Computed values

With DFT (PBE), we obtain for SnGe₃ (tin germanide) (space group P4̄m2, no. 115) an a of 4.231 Å and a c-axis lattice parameter of 6.007 Å.
Measurements on Ba2Mn2Bi2O (P63/mmc) find a = 4.803, c = 20.097 Å. Calculations on Ba₂Mn₂Bi₂O (barium manganese bismuth oxide) (space group P6₃/mmc, no. 194) with DFT (PBEsol) (remark: not the ground state) yield an a of 4.734 Å and a c-axis lattice parameter of 19.86 Å.
With DFT (PBE), we obtain for HgZn₄Te₅ (mercury zinc telluride) (space group R3m, no. 160) an a of 4.435 Å and a c-axis lattice parameter of 54.44 Å.
With r2SCAN meta-GGA, we obtain for Cd substituting for Sc (site 1 of 2) in GaSc3O6 (space group R-3) (1 in 12) an a of 5.271 Å, a c-axis lattice parameter of 14.77 Å, a mean dopant-site bond length (CN = 6) of 2.219 Å and an atomic volume change ΔΩ/Ω_0 of 1.810 %.
Calculations on substitutional Au on the Rh site in intermetallic RhCuAl₄ (space group I422, no. 97) (substituted fraction x = 1/4) with DFT (PBEsol) yield an a of 6.046 Å, a c-axis lattice parameter of 4.953 Å, a mean dopant-site bond length (CN = 10) of 2.624 Å and an atomic volume change ΔΩ/Ω_0 of 1.400 %.
Calculations on VHf₂S₄Se₂ (space group Cm, no. 8) with PBE+D3(BJ) yield an a of 18.28 Å, a unit cell dimension b of 3.514 Å, a c-axis lattice parameter of 5.798 Å, a theoretical density of 6.188 g/cm³, an average nearest-neighbor distance of 2.483 Å and a conventional unit cell angle β of 90.18 deg.
With PBE+D3(BJ), we obtain for Sb4STe5 (space group P1) an a of 4.208 Å, a unit cell dimension b of 7.278 Å and a c-axis lattice parameter of 10.19 Å.
With DFT (PBE), we obtain for substitutional Zn on the Al site in In₂GaAlO₆ (indium gallium aluminum oxide) (space group R3, no. 146) (substituted fraction x = 1/4) an a of 5.292 Å, a c-axis lattice parameter of 13.95 Å, a mean dopant-site bond length (CN = 6) of 2.123 Å and an atomic volume change ΔΩ/Ω_0 of 2.145 %.
With DFT (PBEsol), we obtain for NiRhCuAl (space group Pmm2) an a of 2.667 Å, a unit cell dimension b of 3.579 Å, a c-axis lattice parameter of 5.135 Å, a theoretical density of 8.544 g/cm³, an average nearest-neighbor distance of 2.529 Å and a mean bond length at the Ni site for 12-fold coordination of 2.584 Å.
With DFT (PBEsol), we obtain for Fe substituting for Cu in CoCu (space group P63/mmc) (1 in 18) an a of 2.460 Å, a c-axis lattice parameter of 8.280 Å, a mean dopant-site bond length (CN = 12) of 2.476 Å and an atomic volume change ΔΩ/Ω_0 of -0.055 %.
Calculations on Li₄In₂GaAs (lithium indium gallium arsenide) (space group C2/m, no. 12) with DFT (PBEsol) yield an a of 7.984 Å, a unit cell dimension b of 4.576 Å, a c-axis lattice parameter of 8.025 Å, a theoretical density of 4.844 g/cm³, an average nearest-neighbor distance of 2.725 Å and a mean bond length at the Ga site for 14-fold coordination of 2.991 Å.
Calculations on substitutional Sn on the As site in Th₄AsP₃ (space group Im3̄m, no. 229) (substituted fraction x = 1/4) with r2SCAN meta-GGA yield an a of 7.197 Å, a mean dopant-site bond length (CN = 8) of 3.178 Å and an atomic volume change ΔΩ/Ω_0 of 1.490 %.
Calculations on Ge₃Si₅C₅Sn₃ (space group Pm, no. 6) with r2SCAN meta-GGA yield an a of 6.210 Å, a unit cell dimension b of 3.482 Å, a c-axis lattice parameter of 11.98 Å and a conventional unit cell angle β of 99.93 deg.
With DFT (PBEsol), we obtain for Mg2Cd2Zn8O11Cl (space group P1) an a of 6.382 Å, a unit cell dimension b of 6.383 Å and a c-axis lattice parameter of 8.848 Å.
With PBE+D3(BJ), we obtain for substitutional Sb on the Se site (site 2 of 4) in Ta₂MoWSe₈ (tantalum molybdenum tungsten selenide) (space group Imm2, no. 44) (doped with 6.25% antimony) an a of 3.317 Å, a unit cell dimension b of 25.97 Å, a c-axis lattice parameter of 5.744 Å, a mean dopant-site bond length (CN = 3) of 2.909 Å and an atomic volume change ΔΩ/Ω_0 of 0.172 %.
Calculations on SiGe3O8 (space group C2) with r2SCAN meta-GGA yield an a of 7.047 Å, a unit cell dimension b of 7.040 Å and a c-axis lattice parameter of 7.026 Å.